Calculated properties

Ru4Ir [P-6m2], Pd atom occupying a Ru lattice site (Pd_Ru) (site 1 of 5), 4.17% Pd | DFT (r2SCAN) | unit-cell parameter a: 2.713 Å | unit-cell parameter c: 21.54 Å | average distance from the impurity site to the 12 nearest atoms: 2.709 Å | change in cell volume per atom: 0.244 %